Within DFT (PBEsol), a (001)-oriented surface of diamond cubic silicon (10.9 Å thick hydrogen-passivated film) is found to have a z_max − z_min of the non-H nuclei in the slab of 9.456 Å and a closest contact distance among atoms other than hydrogen of 2.341 Å.